DFT results

| Compound | Symmetry | System | Theory | Remark | Result |
|---|---|---|---|---|---|
| AgPt5Si | P4/mmm | - | r²SCAN + SOC + Boltzmann transport | the same calculation in r2SCAN missed its lab check | electron-phonon resistivity at 673 K along [100] 37.1 μΩ·cm; phonon-limited electrical resistivity along c at 673 K 57.1 μΩ·cm; orientationally averaged phonon-limited resistivity at 673 K 42.0 μΩ·cm |
| N_O in amorphous Ga-Zn oxide (Ga:Zn = 5:1) | - | on a threefold O site with Ga neighbors at 1.83, 1.84 and 1.92 Å in the pristine host, Fermi energy at the conduction band edge, with respect to ½N2 and ½O2 | r2SCAN | a learned potential made the glass; not checked against measurements, and a related check on crystals missed; a single hole may be bound too weakly; one site in one model | formation energy in charge state 0 4.68 eV |
| monoclinic (P21/c) Hf0.5Zr0.5O2 with Si on 6.25% of the cation sites | - | clamped to the polar phase's (001) plane at -2% biaxial strain, in its own lowest orientation, one quasi-random Hf15Zr15Si2O64 cell | r²SCAN+rVV10 | the monoclinic phase is strongly distorted | effective CN of O 3.1; mean bond length at O sites 2.070 angstrom |
| indium gallium oxide (amorphous, 1 In per 2 Ga) | - | O atom (bonded to 2 In and 2 Ga; 2.97 Å from the defect) at an O vacancy holding one H (charge +1; as H on metal; the missing O was bonded to 1 In and 3 Ga; nearest metals Ga at 2.1 Å, Ga at 2.1 Å, In at 2.2 Å, Ga at 2.4 Å and Ga at 3.2 Å) | HSE06 on r²SCAN geometries | such values missed their lab check; a learned potential made the glass | C_Q(¹⁷O) 3.84 MHz |
| gaseous CrO2Cl⁻ | - | triplet, anion of: chlorodioxochromium | ωB97M-V//ωB97X-D3(BJ) | the singlet is spin-contaminated, so the true gap is probably about twice this | singlet energy relative to the triplet (without ZPE) 0.34 eV |
| F-substituted a-HfO2 (initially bare, 0.8 O nm⁻² replaced, 2 F for each) | - | reaction O(surface) + 2 HF(g) → 2 F(surface) + H2O(g), lateral cell area of 1.20 nm² | r²SCAN+rVV10 | not checked against measurements; one patch of a glass that a learned potential made | mean differential reaction energy over the range from zero to this coverage -3.09 eV |
| the gas-phase ligand exchange ScCl3 + BH3 → ScHCl2 + BH2Cl | - | - | CCSD(T)//ωB97X-D3(BJ) | not checked against measurements | 298 K reaction enthalpy 126.6 kJ/mol |
| the gas-phase reaction Ir(hfac)(CO)2 → Ir(CO)2 + hfac | - | hfac: hexafluoroacetylacetonato | r²SCAN-D4//PBE0-D3(BJ) | not checked against measurements; spin-orbit coupling is treated only roughly | bond dissociation energy at 298 K (as an enthalpy) 464.0 kJ/mol |
| Rh(C2H4)2Cp adsorbed on Si-terminated MnP-type RhSi(011) (axes b < a < c) | - | - | optB88-vdW//rev-vdW-DF2 | the same calculation in rev-vdW-DF2 missed its lab check | formation energy (against Rh(C2H4)2Cp(g)) -1.07 eV; E_form (ref. Rh(s), CH4(g), H2(g)) 9.29 eV |
| amorphous oxide with a metal composition of In:Ga:Zn = 1:1:4 | - | O atom (bonded to 2 Ga and 2 Zn; 2.52 Å from the defect) at an O vacancy holding two H (charge 0; as two H on metals; the missing O was bonded to 2 Ga and 1 Zn; nearest metals Zn at 1.9 Å, Ga at 1.9 Å, Ga at 2.1 Å, Ga at 3.0 Å and Ga at 3.1 Å) | HSE06 on r²SCAN geometries | such values missed their lab check; a learned potential made the glass; includes a lasting rearrangement of the glass; the sign means little, as η is near 1 | C_Q(¹⁷O) -2.40 MHz |
| MFM capacitor of tetragonal (P4mm) PbTiO3 (001) with its Ir-terminated IrAl(001) top and bottom electrodes shorted | - | 17-cation-layer film, PbO termination, CsCl-structured IrAl strained to the film lattice, abrupt monodomain model | r²SCAN+rVV10 | this method missed its lab check; the electrode is strained by up to 8.3%; sensitive to the k-mesh; includes any change in the interface's bonding | n-type SBH difference between polarization states (away from minus toward the electrode) 0.00 eV; thick-film-scaled change in the interfacial barrier EC − EF on ferroelectric switching (P away from minus toward the electrode) 0.00 eV; effective screening length λ_eff 0.000 angstrom |
| SiBrN(CH3)2 adsorbed on Si-terminated ZrSi2(021) (axes c < a < b) | - | - | r²SCAN+rVV10//rev-vdW-DF2 | the same calculation in rev-vdW-DF2 missed its lab check | ΔE_form against gas-phase CH4, NH3, SiH4, HBr and H2 -0.41 eV |